GaAl3P2As2 (space group P3m1), neutral Al vacancy (next to 1 As and 3 P), 32-atom cell, from the pure elements by WC (remark: doubtful: it includes the strain energy of another functional's geometry) → formation energy 4.56 eV